First-principles data

* Na2PbO2 (sodium plumbite) (Pbcn, orthorhombic): r2SCAN meta-GGA average QTAIM charge of Na 0.86 e, average QTAIM charge of Pb 0.99 e, average QTAIM charge of O -1.35 e
* CaGaAlS4 (Cmcm, orthorhombic): r2SCAN meta-GGA average QTAIM charge of Ca 1.54 e, average QTAIM charge of Ga 1.36 e, average QTAIM charge of Al 2.35 e, average QTAIM charge of S -1.31 e
* ZrNiIrAl (F-43m, cubic): r2SCAN meta-GGA average QTAIM charge of Zr 1.67 e, average QTAIM charge of Ni -0.62 e, average QTAIM charge of Ir -2.75 e, average QTAIM charge of Al 1.69 e
* YMg3 (Pm-3m): r2SCAN meta-GGA average QTAIM charge of Y 0.96 e, average QTAIM charge of Mg -0.32 e
* RuAl6 (Cmcm, orthorhombic): r2SCAN meta-GGA average QTAIM charge of Ru -5.43 e, average QTAIM charge of Al 0.91 e
* TaMoSb (P4/nmm): r2SCAN+rVV10 average QTAIM charge of Ta 0.51 e, average QTAIM charge of Mo -0.26 e, average QTAIM charge of Sb -0.25 e
* Yb4Os7Ge6 (Im-3m, cubic): r2SCAN meta-GGA average QTAIM charge of Yb 1.49 e, average QTAIM charge of Os -0.69 e, average QTAIM charge of Ge -0.19 e
* Ti3AuAl2 (Cmmm): r2SCAN meta-GGA average QTAIM charge of Ti 0.98 e, average QTAIM charge of Au -2.57 e, average QTAIM charge of Al -0.19 e
* KReF6 (R-3m, rhombohedral): r2SCAN meta-GGA average QTAIM charge of K 0.93 e, average QTAIM charge of Re 2.92 e, average QTAIM charge of F -0.64 e
* Pt7GaGe2 (I4/mmm, tetragonal): r2SCAN meta-GGA average QTAIM charge of Pt -0.39 e, average QTAIM charge of Ga 1.03 e, average QTAIM charge of Ge 0.85 e
* CaRuGe (P4/nmm, tetragonal): r2SCAN meta-GGA average QTAIM charge of Ca 1.35 e, average QTAIM charge of Ru -0.69 e, average QTAIM charge of Ge -0.65 e
* Ba6Sn2NS (Fm-3m, cubic): r2SCAN+rVV10 average QTAIM charge of Ba 1.23 e, average QTAIM charge of Sn -2.01 e, average QTAIM charge of N -1.89 e, average QTAIM charge of S -1.49 e